Calculated properties

V2Cr2C3 [C2/m], +1% biaxial strain in the (001) plane; DFT (PBEsol); volume: 9.7 Å³/atom
Hg2Cd2STe3 [Pmmm, orthorhombic]; DFT (PBEsol); volume: 25.3 Å³/atom
Cs2La2TeSe3 [P3m1, trigonal], (11-20) biaxial strain, ε = +2%; HSE06 hybrid DFT; volume: 38.9 Å³/atom
InGaMgSe4 [R3m]; HSE06 hybrid DFT; volume: 26.0 Å³/atom
MgCuAgI4 [Aem2, orthorhombic]; HSE06 hybrid DFT; volume: 36.3 Å³/atom
Cr6SnSi [P-3, trigonal]; DFT (PBEsol); volume: 12.2 Å³/atom
SiSe [Imma, orthorhombic]; r2SCAN+D3(BJ); volume: 26.2 Å³/atom
La2FeAlO6 [C2/m, monoclinic]; DFT (PBEsol); volume: 11.4 Å³/atom